First-principles data

glassy InGaZnO₄, O atom (bonded to 2 In, 1 Ga and 1 Zn; to 1 In, 1 Ga and 1 Zn without the defect; 2.45 Å from the defect) at an O vacancy (charge +2; the missing O was bonded to 3 In and 1 Zn; nearest metals In at 2.2 Å, In at 2.4 Å, Zn at 2.5 Å, In at 2.5 Å and Zn at 3.1 Å) by LAK on r²SCAN geometries (remark: such values missed their lab check; a learned potential made the glass) → ¹⁷O quadrupole coupling constant (C_Q) -2.16 MHz